| Compound | Space group | System | Method | Remark | Result | experiment |
|---|---|---|---|---|---|---|
| trigonal lanthanum titanium trioxide (LaTiO3) | No. 156 | - | LAK | - | net magnetic moment 0.2 μB/atom | LaTiO3 (phase not stated): saturation moment per atom = 0.0014 μB (4.2 K, weak ferromagnet) |
| trigonal AlAs6GaIn4 | No. 156 | +1.6% equibiaxial strain in (0001) | DFT-LDA | - | volume 26 Å³/atom | - |
| monoclinic Al2GaN4Sc | No. 6 | - | revPBE | doubtful | hole mass (harmonic mean over directions) 1.545 m_e | - |
| α-moly disilicide | - | uniaxial strain ∥ [001]: +2.4% | DFT (PBEsol) | - | density of states within about 0.2 eV of the Fermi level 0.104 states/eV per atom; energy relative to the unstrained cell 10.77 meV/atom; uniaxial stress, positive in tension 10.55 GPa | - |
| hexagonal Cs5NaSe3 | No. 189 | - | HSE06@PBE | - | calculated band gap 2.1 eV | - |
| tetragonal HfO8Si2Zr | No. 119 | +4.5% equibiaxial strain in (001) | HSE03 | - | calculated band gap 6.0 eV | - |
| tetragonal Co6TaTi | No. 123 | uniaxial strain ∥ [100]: +1.2% | SCAN | - | density of states within about 0.2 eV of the Fermi level 0.672 states/eV per atom | - |
| monoclinic GeN2OTi | No. 8 | strained +1.5% in shear between [001] and [010] | PET-MAD-S 1.6 (machine-learned potential) | - | energy relative to the unstrained cell 0.276 meV/atom; shear stress 0.432 GPa | - |
| tetragonal O2SnZn | No. 99 | - | MACE-MPA-0+D3(BJ) (machine-learned potential) | without LO-TO splitting | highest zone-center phonon frequency 532 cm-1 | - |
| tetragonal In2Ir3LiMg2 | No. 115 | - | DFT (PBE) | - | calculated band gap 0.0 eV | - |
| trigonal zinc tin nitride (ZnSnN2) | No. 156 | - | DFT (PBEsol) | - | density 6.549 g/cm³; mean distance to the nearest neighbour 2.035 Å; lattice constant a 3.375 Å; lattice constant c 5.452 Å; mean distance from the Sn site to its first shell of neighbours 2.018 Å | - |
| cubic Cs3Sb | Fm-3m | -2.4% uniaxial strain along [110] | GLLB-SC | doubtful | hole mass (harmonic mean over directions) 0.888 m_e | - |
| tetragonal C2NbTi | No. 123 | using the HfTiC2 cell parameters | DFT (PBEsol) | - | density of states within about 0.2 eV of the Fermi level 0.353 states/eV per atom; mean Fermi velocity 6.000 10⁵ m/s | - |
| monoclinic AlIn5N6 | No. 8 | - | DFT (PBEsol) | - | density 6.543 g/cm³; mean distance to the nearest neighbour 2.061 Å; lattice constant a 12.72 Å; lattice constant b 3.449 Å; lattice constant c 8.199 Å; β of the conventional cell 104.9 ° | - |
| tetragonal Al2Ba3Hf3 | No. 115 | at a pressure of 6 GPa | PET-MAD-S 1.6 (machine-learned potential) | - | volume 25 Å³/atom | - |
| fluorite cadmium difluoride | No. 225 | - | rSCAN | - | hole mass (harmonic mean over directions) 2.714 m_e | - |
| cubic AlB3N4 | No. 215 | uniaxial strain ∥ [111]: +4.5% | GW (G0W0 from PBEsol) | - | calculated smallest direct gap 4.928 eV | - |
| cuprite (red copper oxide) | - | under uniaxial strain of +3% in the [111] direction, other dimensions fixed | WC | - | calculated smallest direct gap 0.466 eV | unstrained Cu2O (Pn-3m): band gap = 2.1 eV (298 K) |
| tetragonal Rb3Se4Ta | No. 121 | - | PW91 | - | calculated band gap 2.3 eV | - |
| NbMoRu6 | P4/mmm | +1% biaxial strain in the (001) plane | PET-OMat-S (machine-learned potential) | - | energy relative to the unstrained cell 2.993 meV/atom; mean in-plane stress, positive in tension 3.278 GPa | - |
| hexagonal O6TiY3 | No. 189 | - | WC | - | density of states within about 0.2 eV of the Fermi level 0.462 states/eV per atom; spin polarisation near the Fermi level 71.42 %; largest spin moment on one atom 0.498 μB | - |
| trigonal N2PbSi | No. 156 | - | PBE+D3(BJ) | doubtful | mean electronic relative permittivity 7.772 | - |
| RuCuAl | P3m1 | at 9 GPa | r2SCAN meta-GGA | without LO-TO splitting | highest zone-center phonon frequency 378 cm-1 | - |
| tetragonal PbTe2Zn | No. 115 | - | DFT (PBE) | - | calculated band gap 0.2 eV | - |
| α-FeHO2 | - | - | PBEsol+U | doubtful | mean electron effective mass 2.91 m_e | - |
| Li2IrOsO6 | R-3 | - | RPBE | - | density of states within about 0.2 eV of the Fermi level 0.441 states/eV per atom | - |
| rhombohedral C3Sn2Zn2 | No. 160 | - | DFT (PBEsol) | - | volume 14 Å³/atom | - |
| tetragonal Se5Sn4Zn | No. 139 | - | BLYP | - | volume 30 Å³/atom | - |
| monoclinic GeSi3Ti4 | No. 10 | - | PET-OMat-S (machine-learned potential) | without LO-TO splitting | highest zone-center phonon frequency 373 cm-1 | - |
| trigonal AlGaNP | No. 156 | -0.8% equibiaxial strain in (0001) | SevenNet-l3i5 (machine-learned potential) | - | energy relative to the unstrained cell 0.899 meV/atom; mean in-plane stress, positive in tension -1.163 GPa | - |
| orthorhombic BN2Sc | No. 25 | - | vdW-DF2 | - | hole mass (harmonic mean over directions) 1.184 m_e | - |
| trigonal AsGaInP | No. 156 | +1% equibiaxial strain in (0001) | SevenNet-l3i5 (machine-learned potential) | - | energy relative to the unstrained cell 1.773 meV/atom; mean in-plane stress, positive in tension 1.119 GPa | - |